DFT results

La2AuO2 (space group I4/mmm) by DFT-r2SCAN -> bandwidth of hyperbolic dispersion 1.31 eV, mean imaginary dielectric constant ε₂ due to interband transitions at wavelengths of 800 to 2500 nm 2.4
tetragonal FrAl(NH2)4 (space group P4/n) by r2SCAN+rVV10 shifted to the HSE06 gap -> energy at which direct absorption first reaches 1 per micrometre 5.09 eV, calculated E_onset − Eg 0.47 eV, energy at which direct absorption first reaches 10 per micrometre 6.15 eV, direct contribution to the absorption coefficient at 589 nm 0.00 per μm, theoretical maximum power conversion efficiency of a 0.5 μm thick solar cell from direct absorption 0.0 %
rhombohedral HgAs (space group R-3m) by r2SCAN with spin–orbit coupling -> spin splitting ΔEVB 0.00 meV, spin-splitting coefficient αVB 0.00 eV Å, conduction band spin-splitting energy 0.00 meV, conduction-band spin-splitting coefficient α 0.00 eV Å
Ir2GeSb (space group Pmc21) by DFT-r2SCAN -> R at λ = 450 nm 48 %, R at λ = 550 nm 50 %, R at λ = 633 nm 48 %, R at λ = 650 nm 48 %
orthorhombic tribromofluoromethane (CBr3F) (space group Pnma) by r2SCAN+rVV10 shifted to the HSE06 gap -> n (E ∥ a, λ = 589 nm) 1.69, RI at 589 nm (along b) 1.88, refractive index along the c axis at 589 nm 1.84
tetragonal La2IrPd3Si4 (space group P-4m2) by DFT-r2SCAN (remark: metallic, and in good metals electrons carry most of the heat) -> bulk-to-shear modulus ratio 2.65, vl 4.93 km s⁻¹, shear-wave speed cs 2.47 km s⁻¹, average acoustic velocity 2.77 km s⁻¹, Debye temperature TD 314 K, κ_min 0.80 W/m-K
tetragonal Ti5B2Sb (space group I4/mcm) by DFT-r2SCAN -> heat of formation -0.60 eV/atom
cubic Ti3NiGa2C (space group Fd-3m) by DFT-r2SCAN -> calculated band-gap energy 0.00 eV
monoclinic Y8Zn2In (space group C2/m) by DFT-r2SCAN -> average Y Bader charge 0.82 e, average Zn Bader charge -2.14 e, average In Bader charge -2.26 e
tetragonal MgRhZn2 (space group P4/mmm) by DFT-r2SCAN -> CIE L* 72, color coordinate a* 9, color parameter b* 4, C* value in CIELAB color space 10
tetragonal Sr2AgAu3As4 (space group P-4m2) by DFT-r2SCAN -> DOS at the Fermi level (SOC included) 0.36 per eV per atom
rhombohedral CaBi2ZrO6 (space group R3) by DFT-r2SCAN -> valence-band separation Ev1 − Ev2 0.08 eV